Calculated properties

cubic MnAl in Pm-3m, No. 221 (+1% isotropic strain within the (111) plane) was studied in SevenNet-l3i5 (machine-learned potential) (remark: without LO-TO splitting), where its maximum zone-center phonon frequency (no LO-TO splitting) equals 306 cm-1.
BeAuVO4 in I-4 was studied in SevenNet-l3i5 (machine-learned potential) (remark: without LO-TO splitting), where its maximum zone-center phonon frequency (no LO-TO splitting) equals 807 cm-1.
Within SevenNet-0 (machine-learned potential), tetragonal Nb2VSi2 in P4/mbm, No. 127 is found to have a bulk modulus of 176 GPa.
Within r²SCAN+D4, trigonal SrCdO2 in P3121, No. 152 is found to have a direction-averaged optical dielectric constant of 3.947 and a n_avg (long-wavelength limit, mean over directions) of 1.987.
RbLi2InBr6 in R-3 was studied in PET-MAD-S 1.6 (machine-learned potential), where its formation enthalpy equals -1.64 eV per atom.
ZrNi3 in Fmmm was studied in DFT-HSE06, where its calculated Eg equals 0.00 eV.
Within DFT-PBEsol, orthorhombic Si2CN4 in Aea2, No. 41 (-1% isotropic strain within the (001) plane) is found to have a calculated direct band gap of 4.340 eV.
Within DFT-PBEsol, monoclinic HgBeZn2S2Se2 in P2, No. 3 (remark: doubtful) is found to have a direction-averaged optical dielectric constant of 7.512 and a n_avg (long-wavelength limit, mean over directions) of 2.741.